Q: What does r²SCAN give for Y2AgZn3 (Fmmm)?
A: The V/N is 20.5 Å³ per atom.

Task: estimate the r2SCAN+U result for Sr3FeSbO7 (I4mm).
Answer: bulk modulus B 120 GPa

Task: estimate the r2SCAN+U shifted to the HSE06 gap result for Ba2CoNbO6 (I4/mmm).
Answer: refractive index perpendicular to the c axis at 589 nm 2.36 and c-axis refractive index at 589 nm 2.65

Q: What does r²SCAN give for YFeIrSi2 (I-4m2)?
A: The V/N is 15.8 Å³ per atom.